tetragonal BaCaCu₄O₄ (I4̄m2) by MACE-MPA-0+D3(BJ) (machine-learned potential) (remark: doubtful: the cell and its end members may not have kept one structure) → mixing enthalpy with respect to I41/amd CaCu₂O₂ and I41/amd BaCu₂O₂ 37.83 meV/atom